Calculations on trigonal LuCuTe2 (P3m1, trigonal) with r2SCAN yield a volume per atom of 27 Å^3/atom.